Computed values

We ran PET-OMat-S (machine-learned potential) on Sc7GaN8 [P2/m] and found that its frequency of the lowest Γ-point optical mode (negative values denote imaginary frequencies) is 75.48 cm-1. We ran optB88-vdW on CuIn2 [No. 225] (pressure: 20 GPa) and found that its density of states N(E) averaged over approximately EF ± 0.2 eV is 0.282 states/eV per atom and its average electron speed at the Fermi level is 13.65 10⁵ m/s. We ran HSE06 hybrid DFT on a sheet of ScBiSb2Te6 (+1% biaxial strain in its plane) (remark: doubtful) and found that its E_vac − E_CBM is 3.95 eV. We ran DFT-LDA on ZnPbS2 [No. 156] and found that its hole conductivity effective mass (directional harmonic mean) is 0.417 mₑ. When MgNi3O4 [R-3m] (-1.2% biaxial strain in the (11-20) plane) is calculated with DFT (PBEsol), the atomic volume is 8.7 Å³/atom. We ran PBE+D3(BJ) on Bi2Sb2As3Br3 [No. 8] and found that its density of states N(E) averaged over approximately EF ± 0.2 eV is 0.264 states/eV per atom. When Li2HOCl [No. 62] is calculated with MACE-MPA-0 (machine-learned potential), the ΔHf is -1.80 eV/atom. We ran r2SCAN+D3(BJ) on ordered WSe1.75Te0.25 [No. 6] and found that its minimum first-shell distance around Te is 2.703 Å and its longest Te–X distance (X = first-shell neighbor) is 2.706 Å. When CsCl-type ZnLa ((111) biaxial strain, ε = -1%) is calculated with DFT (PBEsol), the density of states N(E) averaged over approximately EF ± 0.2 eV is 1.051 states/eV per atom and the average electron speed at the Fermi level is 4.115 10⁵ m/s. When CaPbNb2O6 [P4/mmm] is calculated with PW91, the density of states N(E) averaged over approximately EF ± 0.2 eV is 0.329 states/eV per atom. We ran DFT-LDA on B2NAs [No. 187] (in the B2NP lattice) (remark: doubtful: the gap is so narrow that the bands may be crossed or inverted) and found that its computed Eg^dir is 0.277 eV. When ordered GaAs0.8Sb0.2 [No. 44] (+1.5% biaxial (010) strain at constant perpendicular cell length) is calculated with PBE+D3 (remark: doubtful: the gap is so narrow that the bands may be crossed or inverted), the computed Eg^dir is 0.056 eV.